Simulation summary

We ran r²SCAN on r²SCAN+rVV10 geometries on a C atom (in C5HF6O2; bonded to O and 2 C; one of 2 alike) of reacted hexafluoroacetylacetone (enol) (split into C5HF6O2 (on Hf) and H (on O)) on aminated (001) surface of monoclinic HfO2 with 3.8 bridging NH2 and 3.8 bridging OH groups per nm² (surface coverage 0.95 nm⁻²) (remark: the surface is metastable, as it has a lower form; other products may be lower) and found that its Bader effective charge of carbon in the ground state is 0.91 e and its CLS_max − CLS_min for C 1s over like atoms (initial state) is 0.11 eV.

When the dissociation of adsorbed Si3H8 into adsorbed SiH3SiH2 and SiH3 on the Co/Si-terminated CoSi(100) surface bearing 1.3 N,N'-diisopropylacetamidinate (iPr-amd) per nm² (1.56 nm² cell, iPr-amd: N,N'-diisopropylacetamidinate) is calculated with harmonic transition-state theory on RPBE//rev-vdW-DF2, the lg(k_rev/s⁻¹) at 300 °C, site-normalised, unit coverages is 1.2 and the log₁₀ of the reaction probability per gas-surface collision at 300 °C, without blocking by the layer is -1.3.